Calculated properties

Task: estimate the rev-vdW-DF2 result for the splitting of adsorbed H2 into 2 adsorbed hydrogen atoms on the molybdenum (110) surface bearing 2.3 acetylacetonate groups per square nanometer (1.75 nm² cell, acac: acetylacetonate) (remark: this method missed its lab check on clean surfaces' barriers; the layer has a lower arrangement that the search missed).
Answer: activation barrier relative to the adsorbed reactant 0.06 eV, activation barrier for the back reaction starting from separately adsorbed products 1.00 eV and transition-state energy referenced to the vapour-phase reactant -0.33 eV

Task: estimate the rev-vdW-DF2 result for the reaction Co(iPr-amd)2* → Co(CH3CH(CH3)NC(CH2)NCH(CH3)CH3)(iPr-amd)* + H* on Si-terminated CoSi2(111) precovered with 4.0 I per nm² (1.49 nm² cell, iPr-amd: N,N'-diisopropylacetamidinate) (remark: this method missed its lab check on clean surfaces' barriers).
Answer: activation barrier relative to the adsorbed reactant 1.67 eV

Q: What does r²SCAN+rVV10//rev-vdW-DF2 give for the surface reaction SiH3N(CH3)2(a) → N(CH3)2(a) + SiH3(a) on Si-terminated TaSi2(10-12) with Ta preadsorbed at 17.7 atoms nm⁻² (in-plane cell area 1.53 nm²) (remark: the same calculation in rev-vdW-DF2 missed its lab check on clean surfaces' barriers; an adsorbed state may be short-lived; it may split as it lands; the layer has a lower arrangement that the search missed; further bonds break past the saddle)?
A: The activation barrier relative to the adsorbed reactant is 0.16 eV.

Task: estimate the rev-vdW-DF2 result for the formation of Al(CH3)2* and CH3* from Al(CH3)3* on the (211) facet of Rh already carrying 7.5 CH3* per nm² (in-plane cell area 1.07 nm²) (remark: this method missed its lab check on clean surfaces' barriers; an adsorbed state may be short-lived; it may split as it lands; the layer rearranges into a higher form than its reference, and a lower one may exist).
Answer: activation barrier relative to the adsorbed reactant 0.97 eV

Task: estimate the RPBE//rev-vdW-DF2 result for the elementary reaction SiH3N(CH3)2* → SiH2N(CH3)2* + H* on the Si-terminated (111) surface of C54-phase TiSi2 at a preadsorbed Cl coverage of 10.3 nm⁻² (in-plane cell area 1.36 nm²) (remark: the surface itself rearranges; the layer rearranges into a lower form than its reference; it may split as it lands; the layer has a lower arrangement that the search missed; counts from the reactant's rearranged layer; the top may be too high, as its layer is in a higher form than the reactant's; may include a further rebuilding of the surface; the reactant is unbound in this method, so this means little).
Answer: activation barrier relative to the adsorbed reactant 2.18 eV

Task: estimate the rev-vdW-DF2 result for the reaction Cu(CH3)* → Cu* + CH3* on Al/Cu-terminated η2-CuAl(001) (axes b < c < a) (remark: this method missed its lab check).
Answer: activation barrier relative to the adsorbed reactant 0.64 eV

Q: What does rev-vdW-DF2 give for the reaction Mo(N(CH3)2)* → Mo(CH3NCH2)* + H* on Mo/Si-terminated tetragonal MoSi2(110) (remark: this method missed its lab check; the barrier may be too low, as DFT didn't follow the whole path)?
A: The activation barrier relative to the adsorbed reactant is 0.60 eV.

Q: What does RPBE//rev-vdW-DF2 give for the reaction Ti(N(CH3)2)2Cl2* → Ti(N(CH3)2)2Cl* + Cl* on Al-terminated Al3Ti(110) precovered with 7.1 CH3 per nm² (in-plane cell area 1.4 nm²) (remark: an adsorbed state may be short-lived; the layer has a lower arrangement that the search missed; the layer rearranges into a higher form than its reference, and a lower one may exist; the search may have missed a lower arrangement of the layer; the layer is metastable; only an estimate, as no saddle converged; the reactant is unbound in this method, so this means little)?
A: The activation barrier relative to the adsorbed reactant is 1.77 eV.

Task: estimate the rev-vdW-DF2 result for the reaction SiHCl3* → SiHCl2* + Cl* on Ru/Si-terminated CsCl-type RuSi(110) with 16.5 Ru per nm² preadsorbed (in-plane cell area 0.97 nm²) (remark: this method missed its lab check on clean surfaces' barriers; the program warned about an electronic state; an adsorbed state may be short-lived; it may split as it lands; the saddle is mainly another motion than the bond's breaking; further bonds break past the saddle).
Answer: activation barrier relative to the adsorbed reactant 0.11 eV

Q: What does RPBE//rev-vdW-DF2 give for the NH3* → NH2* + H* step on a θ-CuAl2(101) slab with mixed Al/Cu termination?
A: The activation barrier relative to the adsorbed reactant is 1.04 eV and the transition-state energy referenced to the vapour-phase reactant is 0.54 eV.

Task: estimate the optB88-vdW//rev-vdW-DF2 result for the reaction Ir(cod)(Cp)* → Ir(cyclo[CCH2CH2CHCHCH2CH2CH])(Cp)* + H* on Ir(211) precovered with 1.6 (Cp) per nm² (1.82 nm² cell, cod: 1,5-cyclooctadiene) (remark: the same calculation in rev-vdW-DF2 missed its lab check on clean surfaces' barriers; an adsorbate's ring lies on the surface, and has nearly left its metal; the barrier may be far too high, as the path may not begin at the reactant's lowest pose).
Answer: activation barrier relative to the adsorbed reactant 0.92 eV

Task: estimate the rev-vdW-DF2 result for bromine transfer from SiBr2N(CH3)2* to the Sc/Si-terminated ScSi(010) surface (c < a < b axis convention) to give SiBrN(CH3)2* and Br* (remark: this method missed its lab check; a reactant or product has no intact minimum; further bonds break past the saddle).
Answer: activation barrier relative to the adsorbed reactant 0.10 eV

Task: estimate the RPBE//rev-vdW-DF2 result for the reaction CCN* → CN* + C* on Pt(111).
Answer: activation barrier relative to the adsorbed reactant 1.58 eV

Q: What does optB88-vdW//rev-vdW-DF2 give for the reaction Hf(MeCp)2* → Hf(cyclo[C(CH2)CHCHCHCH])(MeCp)* + H* on Si-terminated HfSi(210) (axes b < c < a) (remark: the same calculation in rev-vdW-DF2 missed its lab check; the barrier may be too low, as DFT didn't follow the whole path)?
A: The activation barrier relative to the adsorbed reactant is 0.91 eV.

Q: What does rev-vdW-DF2 give for the reaction Co(CO)3(NO)* → Co(CO)2(NO)* + CO* on Al/Co-terminated CoAl(110) precovered with 4.4 H per nm² (0.91 nm² cell) (remark: this method missed its lab check on clean surfaces' barriers)?
A: The activation barrier relative to the adsorbed reactant is 0.19 eV, the transition-state energy referenced to the vapour-phase reactant is -2.64 eV and the ΔΔE_TS (covered − clean, each vs. gas phase) is 0.06 eV.

Q: What does optB88-vdW//rev-vdW-DF2 give for the reaction dmap* → CH3N(CH3)CH2C(CH3)O* + H* on Ni-terminated δ-Ni2Si(100) (axes b < a < c) precovered with 15.3 Si per nm² (1.05 nm² cell, dmap: 1-dimethylamino-2-propoxide) (remark: the same calculation in rev-vdW-DF2 missed its lab check on clean surfaces' barriers; a structure isn't fully relaxed)?
A: The activation barrier relative to the adsorbed reactant is 2.09 eV and the ΔΔE_TS (covered − clean, each vs. gas phase) is 0.85 eV.

Q: What does r²SCAN+rVV10//rev-vdW-DF2 give for the reaction Al(CH3)Cl2* → Al(CH3)Cl* + Cl* on Co(0001) (remark: the same calculation in rev-vdW-DF2 missed its lab check; a bond is so stretched that an adsorbate may be little more than its pieces; further bonds break past the saddle; the top lies below the separated reactants or products)?
A: The activation barrier relative to the adsorbed reactant is -0.02 eV.

Q: What does r²SCAN+rVV10//rev-vdW-DF2 give for NiCl2_ads → NiCl_ads + Cl_ads on aluminum-terminated Ni2Al3(10-11) (remark: the same calculation in rev-vdW-DF2 missed its lab check; it probably has a faster way to split)?
A: The activation barrier relative to the adsorbed reactant is 0.20 eV and the transition-state energy referenced to the vapour-phase reactant is -5.16 eV.

Q: What does RPBE//rev-vdW-DF2 give for the reaction NiCp(NO)* → Ni(Cp)* + NO* on Si-terminated NiSi2(111) precovered with 5.2 CH3 per nm² (1.15 nm² cell) (remark: the reactant is unbound in this method, so this means little)?
A: The activation barrier relative to the adsorbed reactant is 0.45 eV.

Task: estimate the rev-vdW-DF2 result for the reaction Ru(cymene)(tmm)* → Ru(cyclo[C(C(CH3)2)CHCHC(CH3)CHCH])(tmm)* + H* on Ru(0001) precovered with 7.5 CO per nm² (1.59 nm² cell, cymene: p-cymene, tmm: trimethylenemethane) (remark: this method missed its lab check on clean surfaces' barriers; the barrier may be far too high, as the path may not begin at the reactant's lowest pose).
Answer: activation barrier relative to the adsorbed reactant 0.86 eV and ΔΔE_TS (covered − clean, each vs. gas phase) 0.62 eV

Task: estimate the r²SCAN+rVV10//rev-vdW-DF2 result for the reaction Al(C2H5)2(EtCp)* → Al(C2H5)2* + (EtCp)* on Al/Ir-terminated IrAl(110) (remark: the same calculation in rev-vdW-DF2 missed its lab check; an adsorbate's ring lies on the surface, and has nearly left its metal).
Answer: activation barrier relative to the adsorbed reactant 0.81 eV

Q: What does RPBE//rev-vdW-DF2 give for *CH3CHOH → *CH3CHO + *H over Ni(111)?
A: The activation barrier relative to the adsorbed reactant is 0.75 eV.

Q: What does r²SCAN+rVV10//rev-vdW-DF2 give for AlHCl2(ads) → AlCl2(ads) + H(ads) on RuAl(110) with mixed Al/Ru termination (remark: the same calculation in rev-vdW-DF2 missed its lab check; the slab's lower magnetic state isn't used; the top lies below the separated reactants or products)?
A: The activation barrier relative to the adsorbed reactant is 0.04 eV and the transition-state energy referenced to the vapour-phase reactant is -3.26 eV.

Q: What does rev-vdW-DF2 give for the reaction Si2H6* → 2 SiH3* on Co/Si-terminated CoSi(100) precovered with 1.9 (Cp) per nm² (in-plane cell area 1.56 nm²) (remark: this method missed its lab check on clean surfaces' barriers; it may split as it lands)?
A: The activation barrier relative to the adsorbed reactant is 0.56 eV.